| Compound | Space group | Case | measured | Functional | Remark | Result |
|---|---|---|---|---|---|---|
| ScAlSi2 | P-3m1 | on the lattice of YAlSi2 | - | DFT-HSE06 | doubtful: the k-mesh, or the interpolation on it, may be too coarse | electronic DOS in a window of about ±0.2 eV centered on the Fermi energy 0.202 states/eV per atom |
| SbTeSe3 | P21/m | at 4.5 GPa | - | PET-OMat-S (machine-learned potential) | - | volume 25.6 Å^3/atom |
| NaSnF2Cl | P21/m, No. 11 | - | - | DFT-r2SCAN | - | CBM effective mass 0.79 mₑ |
| Mg3Cd2ZnTe6 | P3m1 | - | - | MACE-MPA-0+D3(BJ) (machine-learned potential) | - | isotropic shear modulus μ (Hill approximation) 12.36 GPa; Hill Young's modulus E_H 33.69 GPa; elastic stiffness c11 58.81 GPa; elastic stiffness c12 35.85 GPa; elastic stiffness c13 27.11 GPa; elastic stiffness c33 71.82 GPa |
| Pb2Y2ZnW2O12 | R-3, No. 148 | -0.5% (0001) biaxial strain | - | DFT-r2SCAN | - | CBM effective mass 1.88 mₑ |
| Cr3NbV2N6 | P3m1 | - | - | PET-OMat-S (machine-learned potential) | - | bulk modulus 268 GPa |
| K2SrTa2O7 | I4/mmm | - | a = 3.977, c = 21.706 Å (Ruddlesden-Popper type) | DFT-HSE06 | - | lattice constant a 3.976 Å; lattice parameter c 21.86 Å; theoretical density 6.148 g/cm³; mean distance to the closest neighbouring atom 2.145 Å; distance from oxygen to the closest atom in its first coordination shell 1.846 Å; maximum first-shell bond length around oxygen 2.101 Å |
| ZrW2AlC2 | P63/mmc, No. 194 | - | - | DFT-PBEsol | doubtful: the average over energy may be far from the value at the Fermi level itself, and can even change the other way | electronic DOS in a window of about ±0.4 eV centered on the Fermi energy 0.443 states/eV per atom |
| SrLi2O2 | I41/amd, No. 141 | - | - | SevenNet-0+D3(BJ) (machine-learned potential) | - | volume 13.5 Å^3/atom |
| AuSi4Sb2 | C2/m, No. 12 | +2% (001) biaxial strain | - | PET-OMAD-S (machine-learned potential) | - | volume 21.4 Å^3/atom |
| Ti8Ru3Cu5 | P4mm | - | - | optB86b-vdW | - | electronic DOS in a window of about ±0.4 eV centered on the Fermi energy 1.020 states/eV per atom |
| HfW2CrN2 | P4mm, No. 99 | - | - | RPA@r2SCAN | - | formation energy from the elements -0.60 eV atom⁻¹ |
| Pb2ZnGe2O7 | P-421m | at 3 GPa | - | DFT-r2SCAN | - | theoretical band gap 2.67 eV |
| TlScF6 | R-3, No. 148 | - | - | TASK | doubtful | CBM effective mass 1.41 mₑ |
| CrWMn2Rh12 | I4/mmm, No. 139 | - | - | PET-OMat-S (machine-learned potential) | - | formation energy from the elements -0.17 eV atom⁻¹ |
| Ti2Hf2O7 | C2/m, No. 12 | - | - | DFT-PBEsol | doubtful: it relaxed to a cell whose proportions differ from the given one's by over 8% | formation energy from the elements -3.08 eV atom⁻¹ |